{"formula": "BaSb", "sg": "P-6m2, no. 187", "xc": "r2SCAN and r2SCAN+rVV10", "largest component of the Pockels tensor [pm/V]": 1.03, "maximum n³r [pm/V]": 17.1, "max. EO figure of merit n³r/ε_r (ε_r parallel to the field) [pm/V]": 1.74}
{"formula": "Ba2Lu2O5", "sg": "Ima2, no. 46", "xc": "DFT (r2SCAN)", "largest component of the Pockels tensor [pm/V]": 3.63, "maximum n³r [pm/V]": 26.6, "max. EO figure of merit n³r/ε_r (ε_r parallel to the field) [pm/V]": 1.33}
{"formula": "SrMg3SnN4", "sg": "Cm, no. 8", "xc": "DFT (r2SCAN)", "largest component of the Pockels tensor [pm/V]": 6.65, "maximum n³r [pm/V]": 90.6, "max. EO figure of merit n³r/ε_r (ε_r parallel to the field) [pm/V]": 5.58}
{"formula": "BaSi7N10", "sg": "Pc", "xc": "DFT (r2SCAN)", "largest component of the Pockels tensor [pm/V]": 0.53, "maximum n³r [pm/V]": 4.36, "max. EO figure of merit n³r/ε_r (ε_r parallel to the field) [pm/V]": 0.37}
{"formula": "MgSnAsP", "sg": "I212121, no. 24", "xc": "r2SCAN and r2SCAN+rVV10", "largest component of the Pockels tensor [pm/V]": 3.68, "maximum n³r [pm/V]": 96.3, "max. EO figure of merit n³r/ε_r (ε_r parallel to the field) [pm/V]": 8.56}
{"formula": "BiScO3", "sg": "C2/c", "xc": "DFT (r2SCAN)", "largest component of the Pockels tensor [pm/V]": 0.00, "maximum n³r [pm/V]": 0.00, "max. EO figure of merit n³r/ε_r (ε_r parallel to the field) [pm/V]": 0.00}
{"formula": "Ge2ON2", "sg": "Cmc21, no. 36", "xc": "DFT (r2SCAN)", "largest component of the Pockels tensor [pm/V]": 1.57, "maximum n³r [pm/V]": 11.9, "max. EO figure of merit n³r/ε_r (ε_r parallel to the field) [pm/V]": 1.57}
{"formula": "SrCaLaSbO6", "sg": "Pc", "xc": "DFT (r2SCAN)", "largest component of the Pockels tensor [pm/V]": 2.97, "maximum n³r [pm/V]": 22.0, "max. EO figure of merit n³r/ε_r (ε_r parallel to the field) [pm/V]": 1.33}